Task: estimate the PBEsol result for the iridium palladium silver oxide IrPd2AgO6 (R3).
Answer: near-Fermi-level density of states (DOS, window half-width ≈ 0.4 eV) 0.631 states/eV per atom, arithmetic mean of the Voigt and Reuss shear moduli 20.31 GPa, Young's modulus (Voigt–Reuss–Hill average) 58.51 GPa, C11 244.3 GPa, C12 163.1 GPa and C13 136.7 GPa

Task: estimate the r2SCAN result for the (110) surface of MgMnAu2 (Fm-3m) (9.0 Å film).
Answer: spin polarization near the Fermi level -18.53 % and largest atomic spin magnetic moment 4.466 μB

Task: estimate the r²SCAN+D3(BJ) result for a S-on-I substitution (S_{I}) in H2IRbSe (Pmma) (1 of 8 replaced).
Answer: net spin magnetisation per cell 1 μB and largest atomic spin magnetic moment 0.112 μB

Q: What does rev-vdW-DF2 give for intermetallic Sr2PtPd3Ga4 (P-4m2)?
A: The near-Fermi-level density of states (DOS, window half-width ≈ 0.4 eV) is 0.512 states/eV per atom.

Q: What does r2SCAN give for the (110) facet of hafnium vanadium carbide Hf2VC3 (I4/mmm) (film thickness 9.0 Å)?
A: The specific surface energy is 1.39 J/m2.

Task: estimate the HSE06 result for Ga substituting for Si in Ag2ZnSiS4 (Pmn21) (1 in 4).
Answer: substitution energy 1.16 eV

Task: estimate the HSE06+D3(BJ) result for a nanosheet of NbS2Se2Sn (C2/m) (1 monolayer) (remark: doubtful: it includes the strain energy of another functional's geometry).
Answer: formation energy -0.56 eV per atom

Task: estimate the PBEsol result for a Cu-on-Zn substitution (Cu_{Zn}) in intermetallic Ni2AuZn (P4/mmm) (1 of 8 replaced).
Answer: substitution energy 0.81 eV

Q: What does rVV10 give for a nanosheet of titanium vanadium telluride Ti3VTe8 (R-3m) (2-layer)?
A: The workfunction is 5.00 eV.

Q: What does HSE06 give for the (001) surface of Sc2SbSe (Pnma) (20.2 Å film)?
A: The calculated energy band gap is 0.00 eV.

Q: What does BLYP give for the cobalt zirconium silicide Co6ZrSi4 (P-6m2)?
A: The near-Fermi-level density of states (DOS, window half-width ≈ 0.4 eV) is 0.646 states/eV per atom.

Q: What does r2SCAN give for the hafnium vanadium nitride Hf3VN4 (Pm-3m) (remark: not the ground state)?
A: The atomic volume is 11.2 Å³/atom.

Q: What does r2SCAN give for a Se-on-S substitution (Se_{S}) in silver zinc tin sulfide Ag2ZnSnS4 (I-42m) (1 of 16 replaced)?
A: The a-axis length is 5.502 Å, the lattice parameter c is 12.22 Å, the mean dopant-site bond length (CN = 4) is 2.589 Å and the relative change in volume per atom is 0.875 %.

Q: What does PBEsol give for intermetallic InSn (I41/amd)?
A: The avg. Fermi velocity v_F is 12.27 10⁵ m/s.

Q: What does optB88-vdW give for a neutral Te vacancy in HfSnS2Te2 (P-3m1) (24-atom cell, from the pure elements)?
A: The E_form is 3.15 eV.

Task: estimate the MACE-MPA-0 (machine-learned potential) result for intermetallic YHfIr2 (Immm) (remark: doubtful).
Answer: longitudinal wave speed c_L in a polycrystal 3.825 km s⁻¹, speed of sound (shear waves, polycrystal) 1.484 km s⁻¹ and Debye temperature from elastic wave velocities 187.6 K

Task: estimate the PET-OMat-S (machine-learned potential) result for a neutral Ni vacancy (site 2 of 2) in CoPtNi6 (P-6m2) (24-atom cell, from the pure elements).
Answer: E_form 1.36 eV

Q: What does PBEsol give for the (11-20) facet of cesium lutetium telluride CsLuTe2 (P63/mmc) (film thickness 4.4 Å)?
A: The electron affinity χ is 2.73 eV.

Task: estimate the r²SCAN+D3(BJ) result for the (010) facet of titanium ruthenium phosphide TiRu3P2 (Pmc21) (film thickness 20.4 Å) (remark: doubtful: the average over energy may be far from the value at the Fermi level itself, and can even change the other way).
Answer: near-Fermi-level density of states (DOS, window half-width ≈ 0.2 eV) 0.363 states/eV per atom

Task: estimate the PBEsol result for the (001) facet of niobium nickel arsenide NbNiAs (Pnma) (film thickness 14.4 Å).
Answer: workfunction 4.05 eV

Task: estimate the HSE06 result for the (001) facet of scandium palladium silicide ScPdSi (Pnma) (film thickness 7.5 Å) (remark: doubtful: it includes the strain energy of another functional's geometry).
Answer: specific surface energy 1.96 J/m2

Task: estimate the HSE06 result for the (100) intermetallic Sc2In3 surface (P4/m) (film thickness 10.6 Å).
Answer: workfunction 3.83 eV

Q: What does PET-MAD-S 1.6 (machine-learned potential) give for Cu3AgIn4Te8 (R3m)?
A: The arithmetic mean of the Voigt and Reuss shear moduli is 15.92 GPa, the Young's modulus (Voigt–Reuss–Hill average) is 42.45 GPa, the C11 is 71.56 GPa, the C12 is 34.96 GPa, the C13 is 23.46 GPa and the C33 is 74.64 GPa.

Q: What does r²SCAN+rVV10 give for the (0001) surface of Co2Ga2Sn (P-3m1) (9.7 Å film)?
A: The workfunction is 4.88 eV.

Task: estimate the r2SCAN result for intermetallic HfIrCoIn (F-43m).
Answer: near-Fermi-level density of states (DOS, window half-width ≈ 0.4 eV) 0.315 states/eV per atom, spin polarization near the Fermi level 60.66 % and largest atomic spin magnetic moment 1.391 μB

Q: What does WC give for a Rb-on-Ba substitution (Rb_{Ba}) in Ba2HO6Os (Cm) (1 of 10 replaced) (remark: not the ground state; doubtful: the moment doesn't fit the electron count, so bands are partly filled on this k-mesh)?
A: The net spin magnetisation per cell is 3.85 μB and the largest atomic spin magnetic moment is 0.492 μB.

Task: estimate the r2SCAN result for a neutral Y vacancy in Y2Ir4CuP3 (P-4m2) (40-atom cell).
Answer: avg. 1NN radial relaxation around the defect (+ outward, − inward) -0.009 Å and maximum host-atom displacement 0.050 Å

Q: What does r2SCAN give for a Li-on-Al substitution (Li_{Al}) in cubic AlSb (1 of 27 replaced) (remark: doubtful: the moment doesn't fit the electron count, so bands are partly filled on this k-mesh)?
A: The net spin magnetisation per cell is 1.25 μB and the largest atomic spin magnetic moment is 0.099 μB.

Task: estimate the HSE06 result for Ni substituting for Pd (site 1 of 7) in Pd13Au3 (Amm2) (1 in 26).
Answer: near-Fermi-level density of states (DOS, window half-width ≈ 0.4 eV) 0.534 states/eV per atom and largest atomic spin magnetic moment 1.512 μB

Q: What does HSE06 give for a Ti-on-Si substitution (Ti_{Si}) (4-fold site) in platinum silicide Pt2Si3 (P63/mmc) (1 of 18 replaced)?
A: The near-Fermi-level density of states (DOS, window half-width ≈ 0.4 eV) is 0.225 states/eV per atom.

Task: estimate the HSE06 result for an Al-on-Sn substitution (Al_{Sn}) (next to 3 Si and 1 Sn) in Ge7Si4Sn5 (P3m1) (1 of 15 replaced) (remark: doubtful).
Answer: net spin magnetisation per cell 0.500 μB and largest atomic spin magnetic moment 0.029 μB

Q: What does PBEsol give for CsPS3 (Immm)?
A: The formation energy is -0.74 eV per atom.